P213 PtAl(100) on Pnma BaCO3(101) / r2SCAN+rVV10 with HSE06 band edges (remark: this method failed a lab check: a barrier's change between two metals on one substrate) / electron Schottky barrier: 2.35 eV / hole Schottky barrier: 3.92 eV
ZrW₂(111) (Fd3̄m)/Ta₂O₅(100) (C2/c) Schottky contact / r2SCAN+rVV10 with HSE06 band edges (remark: this method failed a lab check: a barrier's change between two metals on one substrate) / electron Schottky barrier: 0.17 eV / hole Schottky barrier: 4.51 eV
Mn5Si3 on Si(111) / r2SCAN with HSE06 band edges (remark: this method failed its lab check) / electron Schottky barrier: 0.61 eV / hole Schottky barrier: 0.51 eV
YRh₅ on GaAs(001) / r2SCAN with HSE06 band edges (remark: this method failed its lab check) / electron Schottky barrier: 0.55 eV / hole Schottky barrier: 0.67 eV
CoSi₂ on AlGaN₂(0001̄) / r2SCAN with HSE06 band edges (remark: this method failed its lab check) / electron Schottky barrier: 0.33 eV / hole Schottky barrier: 3.86 eV
Re(0001) in contact with rock salt-type MgO(001) / r2SCAN+rVV10 with HSE06 band edges / electron Schottky barrier: 3.87 eV
ZrTe₂(0001) (P3̄m1)/Te(101̄0) (P3₁21) Schottky contact / r2SCAN+rVV10 with HSE06 band edges (remark: this method failed a lab check: a barrier's change between two metals on one substrate) / electron Schottky barrier: 0.51 eV / hole Schottky barrier: -0.10 eV
SrSn(010) (Cmcm)/Sr₂TiO₄(110) (I4/mmm) Schottky contact / r2SCAN+rVV10 with HSE06 band edges (remark: this method failed a lab check: a barrier's change between two metals on one substrate) / electron Schottky barrier: -0.02 eV / hole Schottky barrier: 3.55 eV
CoAl(110) on Sc2O3(110) (bixbyite structure) / r2SCAN+rVV10 with HSE06 band edges / electron Schottky barrier: 1.83 eV
Ta₂Ni(110) (I4/mcm)/ZrSiO₄(110) (I4₁/amd) Schottky contact / r2SCAN+rVV10 with HSE06 band edges (remark: this method failed a lab check: a barrier's change between two metals on one substrate) / electron Schottky barrier: 1.51 eV / hole Schottky barrier: 4.98 eV
Ir₂Si on Si(110), with segregated S / r2SCAN with HSE06 band edges (remark: this method failed its lab check) / electron Schottky barrier: 0.26 eV / hole Schottky barrier: 0.86 eV
CuPd(110) on BeO(11−20) (wurtzite structure) / r2SCAN+rVV10 with HSE06 band edges / electron Schottky barrier: 5.35 eV
Ti₉Se₂(010) (Pbam)/RuGe(100) (P2₁3) Schottky contact / r2SCAN+rVV10 with HSE06 band edges (remark: this method failed a lab check: a barrier's change between two metals on one substrate) / electron Schottky barrier: 0.35 eV / hole Schottky barrier: 0.20 eV
Ag(111) (Fm3̄m)/CaMg₂N₂(0001) (P3̄m1) Schottky contact / r2SCAN+rVV10 with HSE06 band edges (remark: this method failed a lab check: a barrier's change between two metals on one substrate) / electron Schottky barrier: 2.52 eV / hole Schottky barrier: 0.79 eV
Pd₃S(001) (Cmcm)/Ba₂OTe(001) (P4/nmm) Schottky contact / r2SCAN+rVV10 with HSE06 band edges (remark: this method failed a lab check: a barrier's change between two metals on one substrate) / electron Schottky barrier: 1.16 eV / hole Schottky barrier: 1.25 eV
NiSi on Ge(111) / r2SCAN with HSE06 band edges / electron Schottky barrier: 0.58 eV / hole Schottky barrier: 0.07 eV
film of a-Al₀.₇Zr₀.₃O₁.₂N₀.₃ on 4H-SiC / r2SCAN with hybrid band edges (remark: a learned potential made the glass; this method failed a lab check: barrier for electrons) / electron tunneling barrier: 0.598 eV
TiAl(101) (P4/mmm)/Mg₃P₂O₈(011) (P2₁/c) Schottky contact / r2SCAN+rVV10 with HSE06 band edges (remark: this method failed a lab check: a barrier's change between two metals on one substrate) / electron Schottky barrier: 2.49 eV / hole Schottky barrier: 4.75 eV
Ca on c-BN(110) / r2SCAN with HSE06 band edges (remark: this method failed its lab check) / electron Schottky barrier: 1.96 eV / hole Schottky barrier: 3.82 eV
NbNi3 on diamond(001) / r2SCAN with HSE06 band edges (remark: this method failed its lab check) / electron Schottky barrier: 4.17 eV / hole Schottky barrier: 1.12 eV
W(110) in contact with rock salt-type KCl(001) / r2SCAN+rVV10 with HSE06 band edges / electron Schottky barrier: 2.43 eV
PtGa₂ on 6H-SiC(0001) / r2SCAN with HSE06 band edges (remark: this method failed its lab check) / electron Schottky barrier: 1.35 eV / hole Schottky barrier: 1.56 eV
MnGa(001) (P4/mmm)/AlAs(110) (F4̄3m) Schottky contact / r2SCAN+rVV10 with HSE06 band edges (remark: this method failed a lab check: a barrier's change between two metals on one substrate) / electron Schottky barrier: 0.69 eV / hole Schottky barrier: 1.29 eV
LaZn on 3C-SiC(110) / r2SCAN with HSE06 band edges (remark: this method failed its lab check) / electron Schottky barrier: 0.59 eV / hole Schottky barrier: 1.64 eV